formula, case, theory, remark, QCC C_Q for Zn-67 [MHz]
low-density a-InGaZnO4 model with ρ = 5.53 g·cm⁻³, "Zn atom (bonded to 4 O; 3.38 Å from the defect) at an O vacancy holding one H (charge -1; as H on metal; the missing O was bonded to 1 In and 2 Ga; nearest metals Ga at 1.6 Å, In at 2.3 Å, Ga at 2.6 Å, Zn at 3.5 Å and Ga at 3.5 Å)", LAK on r2SCAN geometries, "such values missed their lab check; a learned potential made the glass; metals trap two of the electrons, and in HSE06 such forms are almost never as stable as charge +1; includes a lasting rearrangement of the glass", -16.1